Computed values

Task: estimate the DFT (r2SCAN) result for Sc5Pt4In (P4/mmm, No. 123).
Answer: atomic volume 18.7 Å³ per atom

Q: What does DFT (r2SCAN) give for the 193Ir Mössbauer spectrum of Y2Ir4CuGe3 (P-4m2)?
A: The site-averaged isomer shift δ_IS (rel. to Ir metal) is 0.24 mm/s.

Q: What does DFT (r2SCAN) give for ZnSi23 (Pm-3n)?
A: The electron effective mass m* is 0.84 m_0.

Q: What does DFT (r2SCAN) give for Nb6PdSn (Cmmm)?
A: The formation energy per atom is -0.14 eV/atom.

Q: What does hybrid DFT (HSE06) give for Cs2BaPb2S4 (C2/m)?
A: The computed E_g is 1.94 eV.

Task: estimate the r2SCAN+rVV10 result for α-BiI.
Answer: Bi 6s PDOS per atom integrated over occupied states 1.9, Bi 6s-band center vs. VBM (occupied states) -10.39 eV, Bi 6p PDOS per atom integrated over occupied states 2.8, I 5p PDOS per atom integrated over occupied states 5.2 and I 5p-band center vs. VBM (occupied states) -2.63 eV

Q: What does r2SCAN+U give for Tl4CaPu3O12 (Im-3m, No. 229)?
A: The μ_0M_s is 0.22 T.

Q: What does r2SCAN+rVV10 give for C16H11N5S2 (P-1)?
A: The ⟨V_Bader⟩(C) is 10.3 Å^3, the ⟨V_Bader⟩(H) is 6.0 Å^3, the ⟨V_Bader⟩(N) is 14.5 Å^3 and the ⟨V_Bader⟩(S) is 25.3 Å^3.

Task: estimate the r2SCAN+rVV10 result for ZnS2O6·6H2O (P-1, No. 2).
Answer: ⟨V_Bader⟩(Zn) 8.6 Å^3, ⟨V_Bader⟩(H) 1.9 Å^3, ⟨V_Bader⟩(S) 5.6 Å^3 and ⟨V_Bader⟩(O) 18.2 Å^3

Task: estimate the DFT (r2SCAN) result for LaCoGa2 (Cmcm, No. 63).
Answer: closest Co–Ga contact distance 2.50 Å and closest La–Co contact distance 2.63 Å

Q: What does DFT (r2SCAN) give for MgMn5Rh6 (Immm)?
A: The ω_p is 3.34 eV, the rms electron group velocity at E_F is 2.98 ×10⁵ m/s, the ρ·λ is 15.2 ×10⁻¹⁶ Ω m², the minimum plasma frequency is 1.87 eV, the maximum plasma energy ħω_p is 4.45 eV and the electrical resistivity times electron mean free path (ρ·λ) for transport along the best axis is 8.92 ×10⁻¹⁶ Ω m².

Task: estimate the DFT (r2SCAN) result for Sr2AgAu6Al (C2/m, No. 12).
Answer: V_zz(Al) -2.58 ×10²¹ V/m², asymmetry parameter η of the Al EFG tensor 0.26, magnitude of the Al quadrupole coupling constant 9.14 MHz and highest Al NQR frequency 2.70 MHz

Q: What does r2SCAN+rVV10 give for Cs2LiTlBi2 (Ibam)?
A: The band center ε_6s − E_F of occupied Bi states is -10.27 eV, the Bi 6p PDOS per atom integrated over occupied states is 4.1 and the band center ε_6p − E_F of occupied Bi states is -1.40 eV.

Task: estimate the DFT (r2SCAN) result for Ca2RhIn8 (P4/mmm, No. 123).
Answer: ⟨V_Bader⟩(Ca) 14.3 Å^3, ⟨V_Bader⟩(Rh) 22.0 Å^3 and ⟨V_Bader⟩(In) 26.8 Å^3

Q: What does DFT (r2SCAN) give for C15 Laves phase BaRh2?
A: The interband ε_2 at 0.5 eV is 77, the interband ε_2 at 0.75 eV is 64, the interband ε_2 at 1 eV is 40, the interband ε_2 at 1.25 eV is 20, the interband ε_2 at 1.5 eV is 20 and the interband ε_2 at 2 eV is 22.

Q: What does DFT (r2SCAN) give for Pd4SnSi3 (Pm)?
A: The elastic modulus c11 is 200 GPa, the elastic modulus c12 is 129 GPa, the elastic modulus c13 is 110 GPa, the elastic modulus c22 is 166 GPa, the elastic modulus c23 is 122 GPa and the elastic modulus c33 is 192 GPa.

Q: What does DFT (r2SCAN) give for Ti5InGa3 (P6_3/mcm, No. 193) (remark: metallic, and in good metals electrons carry most of the heat)?
A: The bulk modulus divided by modulus of rigidity is 2.09, the longitudinal elastic wave velocity (v_l) is 5.57 km s⁻¹, the transverse sound velocity is 3.01 km s⁻¹, the mean sound velocity v_m is 3.36 km s⁻¹, the Debye temperature (Θ_D) is 393 K and the minimal lattice thermal conductivity (k_min) is 0.99 W m⁻¹ K⁻¹.

Q: What does DFT (r2SCAN) give for Tb4HfAl15 (R-3m, No. 166)?
A: The reflectance at a wavelength of 450 nm is 58 %, the reflectance at a wavelength of 550 nm is 57 %, the reflectance at a wavelength of 633 nm is 57 % and the reflectance at a wavelength of 650 nm is 58 %.

Q: What does DFT (r2SCAN) give for Ru3AlSi2 (P4/mmm, No. 123)?
A: The shear modulus μ is 119 GPa, the Young's modulus is 310 GPa, the Poisson ratio (ν) is 0.30, the calculated density is 8.49 g cm⁻³, the hydrostatic bulk modulus is 259 GPa and the A^U is 0.66.

Task: estimate the DFT (r2SCAN) result for CuHgPdO4 (Imma, No. 74).
Answer: closest Cu–O contact distance 1.97 Å, closest Pd–O contact distance 2.01 Å and closest Hg–O contact distance 2.22 Å

Task: estimate the DFT (r2SCAN) result for Y2Ag7 (Cmcm, No. 63).
Answer: atomic volume 20.0 Å³ per atom

Q: What does r2SCAN + spin-orbit coupling give for BiMg2VO6 (Pnma)?
A: The spin-orbit-induced spin splitting in the valence band is 0.00 meV, the linear-in-k valence-band spin-splitting parameter is 0.00 eV Å, the SOC-induced conduction-band spin splitting is 0.00 meV and the k-linear conduction-band spin-splitting coefficient is 0.00 eV Å.

Task: estimate the DFT (r2SCAN) result for Ti3CoNi2 (P4/mmm, No. 123).
Answer: λ_dip (reflectance) 640 nm and reflectivity at the bottom of the spectral dip 39 %

Q: What does hybrid DFT (HSE06) give for RbNaPuF6 (P-31c)?
A: The computed E_g is 3.97 eV.